First-principles data

Crystal & Space group & System & Theory & Remark & Result \\
\hline
Hg3SSe2 & I-4m2 & on the lattice of Cd3SSe2 & PET-OMat-S (machine-learned potential) & - & wavenumber of the lowest-lying optical phonon at the Brillouin zone centre (negative if imaginary) 20.61 cm^-1 \\
ZrAuLi & I4mm & - & DFT (r2SCAN) & - & volume 17.8 Å3/atom \\
Cu$_{2}$SiO$_{4}$ & I$\bar{4}$2d & biaxially strained by -0.8% in the (001) plane & hybrid DFT (HSE06) & doubtful & calculated energy gap 2.47 eV \\
Mg$_{2}$Sc$_{2}$N$_{2}$SO & I4/mmm & - & HISS & - & volume 12.2 Å3/atom \\
ordered Sc$_{0.875}$In$_{0.125}$N & Cmmm & - & hybrid DFT (HSE06) & - & calculated energy gap 1.49 eV \\
ordered Ag$_{2}$S$_{0.5}$Se$_{0.5}$ & P4mm & - & DFT-LDA & without LO-TO splitting & highest optical phonon frequency at Γ 290 cm^-1 \\
Ti2PtIn & P4/mmm & - & PBEsol+DMFT & - & largest lasting magnetic moment of any d shell in the paramagnetic regime 0.348 μ_B; largest instantaneous d-electron local moment 1.669 μ_B; quasiparticle mass renormalization 1.352 \\
SrPb$_{5}$S$_{6}$ & C2/m & at a pressure of 1.5 GPa & M08-SO & - & calculated minimum vertical band gap 3.269 eV \\
hexagonal BaBr$_{2}$ & - & +1.5% uniaxial deformation along [1$\bar{1}$00] & DFT (r2SCAN) & - & total (electronic + ionic) dielectric constant 11.8 \\
HfMoSn2S8 & C2/m & +0.75% biaxial strain in the (010) plane & hybrid DFT (HSE06) & - & calculated energy gap 0.00 eV \\
CdSiGeO$_{5}$ & C2/c & - & DFT (r2SCAN) & - & ⟨ε$_{∞}$⟩ 3.652; directionally averaged long-wavelength refractive index 1.911 \\
Ge13C & I-4m2 & - & DFT (PBEsol) & - & wavenumber of the lowest-lying optical phonon at the Brillouin zone centre (negative if imaginary) 47.83 cm^-1 \\
Ru2Ge & Fm-3m & - & DFT (r2SCAN) & - & crystallographic density D$_{x}$ 9.758 g/cc; mean nearest-neighbour distance 2.476 Å; length of lattice vector a 5.719 Å; average distance from the Ru site to its 10 nearest neighbors 2.706 Å \\
TiSi$_{3}$O$_{8}$ & Cmmm & - & PBEsol0 & - & calculated energy gap 4.30 eV \\
ordered Ba$_{0.5}$Sr$_{0.5}$HfO$_{3}$ & R3 & - & DFT (r2SCAN) & - & total (electronic + ionic) dielectric constant 13.1 \\
AgAuSn$_{8}$ & C222 & - & hybrid DFT (HSE06) & - & volume 25.5 Å3/atom \\
Fe$_{2}$IrZn & P4/mmm & - & SevenNet-0 (machine-learned potential) & - & wavenumber of the lowest-lying optical phonon at the Brillouin zone centre (negative if imaginary) 51.67 cm^-1 \\
ZrCuGe & P63/mmc & - & DFT (PBEsol) & - & volume 16.0 Å3/atom \\
HfTa$_{3}$Nb$_{2}$Au$_{2}$ & I4mm & - & MS1 & - & calculated energy gap 0.00 eV \\
ordered BaGa$_{0.5}$Al$_{3.5}$ & P$\bar{4}$m2 & - & SevenNet-0 (machine-learned potential) & - & volume 23.9 Å3/atom \\
Sn4Se5S & P2/m & - & r2SCAN+D3(BJ) & - & mean bond length at the Se site for 3-fold coordination 2.762 Å; mean bond length at the S site for 3-fold coordination 2.847 Å \\
BaAgI$_{2}$Br & C2 & - & DFT (r2SCAN) & - & calculated energy gap 3.37 eV \\
Fe$_{7}$Pt & Im$\bar{3}$m & - & DFT (r2SCAN) & - & magnetic moment 2.46 μB/atom \\
ScAuSe2 & P-3m1 & - & MACE-MPA-0+D3(BJ) (machine-learned potential) & - & E$_{form}$ -0.93 eV/atom \\
Pd7Cd & Fm-3m & -2.4% uniaxial strain along [110] & MACE-MPA-0 (machine-learned potential) & - & wavenumber of the lowest-lying optical phonon at the Brillouin zone centre (negative if imaginary) 83.16 cm^-1 \\
Cd$_{2}$Zr$_{3}$O$_{8}$ & C2/m & - & SevenNet-0 (machine-learned potential) & - & wavenumber of the lowest-lying optical phonon at the Brillouin zone centre (negative if imaginary) 80.71 cm^-1 \\
PtGe$_{2}$ & Pnnm & - & r2SCAN+rVV10 & - & density of states N(E) averaged over approximately E$_{F}$ ± 0.2 eV 0.349 states/eV per atom \\
Ni2CuGa & I-4m2 & - & DFT (PBEsol) & - & ρ$_{0λ}$ averaged over transport directions 8.466 10⁻¹⁶ Ω m²; (ρλ)_ab 10.75 10⁻¹⁶ Ω m²; ρλ figure of merit for c-axis transport 5.939 10⁻¹⁶ Ω m²; polycrystalline Poisson's ratio ν (Hill average) 0.349; polycrystalline longitudinal sound velocity 5.458 km/s; polycrystalline shear wave velocity 2.632 km/s \\
Rb$_{4}$Li$_{2}$BiSb & Amm2 & +3% uniaxial deformation along [001] & hybrid DFT (HSE06) & - & wavenumber of the lowest-lying optical phonon at the Brillouin zone centre (negative if imaginary) 42.05 cm^-1 \\
NiAgAl4 & P4/mmm & - & MACE-MPA-0 (machine-learned potential) & - & second-order elastic constant C$_{44}$ 53.42 GPa; polycrystalline Poisson's ratio ν (Hill average) 0.309; polycrystalline longitudinal sound velocity 5.771 km/s; polycrystalline shear wave velocity 3.036 km/s; Debye characteristic temperature from elastic data 392.8 K \\
LaZnAs & P3m1 & - & HISS+SOC & - & calculated energy gap 0.00 eV \\
ordered Ga$_{0.75}$Al$_{0.25}$P$_{0.5}$Sb$_{0.5}$ & Cmm2 & +4.5% uniaxial deformation along [001] & GW (G₀W₀@HSE06) & - & calculated energy gap 0.95 eV \\